At the r2SCAN meta-GGA level, the (100) surface of LuAg16Ga7B8Se32 (space group I-4) (remark: perhaps lowered by a distortion) shows an E_surf of 0.69 J m-2.
According to r2SCAN+rVV10, Sr₈P₅F (1 0 0) (space group I4̄) has an E_surf of 0.88 J m-2.
According to r2SCAN+rVV10, Sc₅W₂C₇ (1 1 1) (space group C2/m) has an E_surf of 1.80 J m-2.
At the r2SCAN meta-GGA level, the (110) surface of Ti3GeO8 (space group C222) shows an E_surf of 1.02 J m-2.